Calculated properties

HfCl4 adsorbed on a-SiO2 with 4.1 F/nm² (1.45 nm² cell) was studied in rev-vdW-DF2//r2SCAN+rVV10 (remark: not checked against measurements; one patch of a glass that a learned potential made; the slab has a lower form), where its molecular adsorption energy, E(surface + molecule) − E(surface) − E(molecule) equals -0.45 eV.
Dimethylbis(methylcyclopentadienyl)hafnium adsorbed on a full inhibitor layer of aniline (bound by aniline → C6H6N* + ½ H2; 2.0 per nm²) on bare W(110) (1.48 nm² cell) was studied in r2SCAN+rVV10 (remark: not checked against measurements), where its molecular adsorption energy, E(surface + molecule) − E(surface) − E(molecule) equals -1.12 eV.
Within HSE06-D3(BJ)//r2SCAN+rVV10, trimethoxy(propyl)silane adsorbed on hydroxylated monoclinic ZrO2(-111), with 4.5 bridging OH per nm² (1.33 nm² cell) (remark: not checked against measurements; includes a rearrangement of the surface) is found to have a molecular adsorption energy, E(surface + molecule) − E(surface) − E(molecule) of -2.48 eV.
Within rev-vdW-DF2//r2SCAN+rVV10, MoO2Cl2 adsorbed on a full inhibitor layer of butyltrihydroxysilane (bound by Si(nBu)(OH)3 + NH2* → SiC4H11O3* + NH3; 3.4 per nm²), less one molecule per cell, on amorphous Si3N4 with 4.3×10¹⁴ cm⁻² NH2 and 4.3×10¹⁴ cm⁻² NH (1.16 nm² cell) (remark: not checked against measurements; one patch of a glass that a learned potential made; the reference layer relaxed to a lower form; the slab has a lower form) is found to have a molecular adsorption energy, E(surface + molecule) − E(surface) − E(molecule) of -1.09 eV.
Within r2SCAN+rVV10, (1-ethyl-1,4-cyclohexadiene)(ethylbenzene)ruthenium adsorbed on a full inhibitor layer of 3-hexyne (bound by hexyne → C6H9* + ½ H2; 3.2 per nm²) on Ru (0001), bare (1.57 nm² cell) (remark: not checked against measurements) is found to have a molecular adsorption energy, E(surface + molecule) − E(surface) − E(molecule) of -0.80 eV.
HfCl4 adsorbed on amorphous Ta2O5 surface with an OH density of 4.7 nm⁻² (1.27 nm² cell) was studied in HSE06-D3(BJ)//r2SCAN+rVV10 (remark: not checked against measurements; one patch of a glass that a learned potential made; the slab has a lower form), where its molecular adsorption energy, E(surface + molecule) − E(surface) − E(molecule) equals -2.33 eV.
Tetrakis(dimethylamido)hafnium adsorbed on a full inhibitor layer of chlorotrimethylsilane (bound by SiMe3Cl + H* → SiC3H9* + HCl; 2.5 per nm²), less one molecule per cell, on amorphous HfO2 surface with an OH density of 6.7 nm⁻² (1.19 nm² cell) was studied in HSE06-D3(BJ)//r2SCAN+rVV10 (remark: not checked against measurements; one patch of a glass that a learned potential made), where its molecular adsorption energy, E(surface + molecule) − E(surface) − E(molecule) equals -1.29 eV.
Within r2SCAN+rVV10, HfCl4 adsorbed on a full inhibitor layer of trimethoxy(propyl)silane (bound by Si(nPr)(OMe)3 → SiC6H15O3* + ½ H2; 1.8 per nm²) on Pt (111), bare (1.67 nm² cell) (remark: not checked against measurements) is found to have a molecular adsorption energy, E(surface + molecule) − E(surface) − E(molecule) of -1.38 eV.
Within rev-vdW-DF2//r2SCAN+rVV10, AlCl3 adsorbed on a full inhibitor layer of butanethiol (bound by BuSH → C4H9S* + ½ H2; 6.1 per nm²) on Cu (111), bare (1.48 nm² cell) (remark: not checked against measurements) is found to have a molecular adsorption energy, E(surface + molecule) − E(surface) − E(molecule) of -0.38 eV.
MoO2Cl2 adsorbed on a full inhibitor layer of acetylacetone (enol) (bound by Hacac → C5H7O2* + ½ H2; 3.4 per nm²), less one molecule per cell, on bare TiN(100) slab (1.78 nm² cell) was studied in optB88-vdW//r2SCAN+rVV10 (remark: not checked against measurements; it binds more strongly between the inhibitors; the adsorbed precursor is ionized, so this holds only at about one per cell), where its molecular adsorption energy, E(surface + molecule) − E(surface) − E(molecule) equals -1.07 eV.
Butanal adsorbed on amorphous Al2O3 surface with an OH density of 7.2 nm⁻² (1.11 nm² cell) was studied in HSE06-D3(BJ)//r2SCAN+rVV10 (remark: not checked against measurements; includes a surface proton's move; one patch of a glass that a learned potential made; the slab has a lower form), where its molecular adsorption energy, E(surface + molecule) − E(surface) − E(molecule) equals -1.16 eV.
Methanesulfonic acid adsorbed on Mo (110), bare (1.12 nm² cell) was studied in r2SCAN+rVV10 (remark: a lower, reacted state exists), where its molecular adsorption energy, E(surface + molecule) − E(surface) − E(molecule) equals -1.19 eV.
Within r2SCAN+rVV10, H2 adsorbed on amorphous TiO2 with 4.1 OH per nm², carrying the product of O-H* + MoF6 → O-MoF5* + HF (with that O pulled off the surface in the product's settled form) (1.46 nm² cell) (remark: not checked against measurements; one patch of a glass that a learned potential made; the precursor's own reaction is doubtful; the reference surface relaxed to a lower form) is found to have a molecular adsorption energy, E(surface + molecule) − E(surface) − E(molecule) of -0.03 eV.
Within optB88-vdW//r2SCAN+rVV10, (dimethylamino)trimethylsilane adsorbed on bare WC(0001), ending in W (0.88 nm² cell) (remark: not checked against measurements; a lower, reacted state exists) is found to have a molecular adsorption energy, E(surface + molecule) − E(surface) − E(molecule) of -1.19 eV.